Simulation summary

The reaction MoO2Br* + H2 → MoHO2* + HBr on amorphous HfO₂ with 6.7 OH/nm², functionalized by O-H* + MoO₂Br₂ → O-MoO₂Br* + HBr (slab cell with a surface area of 1.19 nm²) was studied in r2SCAN+rVV10 (remark: one patch of a glass that a learned potential made), where its d_Mo-H (new bond, product state) equals 1.76 angstrom. The reaction MoH(C5H5)2* + H2 → MoH2(C5H5)* + CpH on Cu2O(100) with 5.6 bridging OH per nm² (a model of copper's native oxide), carrying the product of MoCp2H2 → MoH(C5H5)2* + H* (slab cell with a surface area of 1.43 nm²) was studied in r2SCAN+rVV10, where its d_Mo-H (new bond, product state) equals 1.69 angstrom. The reaction MoH2(PhEt)* + H2 → MoH2(H2)* + PhEt on Si(100)-(2×1), with one H on each dimer atom, carrying the product of Mo(PhEt)2 → Mo(PhEt)* + PhEt (with further changes of bonds) (slab cell with a surface area of 1.18 nm²) was studied in r2SCAN+rVV10 (remark: a structure isn't fully relaxed; the precursor's own reaction is doubtful), where its d_Mo-H (new bond, product state) equals 1.92 angstrom. The reaction Mo(NtBu)2(NMe2)* + H2 → MoH(NtBu)2* + HNMe2 on amorphous Ta2O5 with 4.7 OH per nm², carrying the product of O-H* + Mo(NtBu)2(NMe2)2 → O-Mo(NtBu)2(NMe2)* + HNMe2 (1.27 nm² cell) was studied in r2SCAN+rVV10 (remark: one patch of a glass that a learned potential made; the reference surface relaxed to a lower form; the slab has a lower form), where its d_Mo-H (new bond, product state) equals 1.71 angstrom. Within r2SCAN+rVV10, the reaction MoO2Br* + H2 → MoHO2* + HBr on native Mo oxide modelled as amorphous MoO₃ at an OH density of 4.1 nm⁻², after the reaction O-H* + MoO₂Br₂ → O-MoO₂Br* + HBr (slab cell with a surface area of 1.46 nm²) (remark: one patch of a glass that a learned potential made; the precursor's own reaction is doubtful) is found to have a d_Mo-H (new bond, product state) of 1.71 angstrom.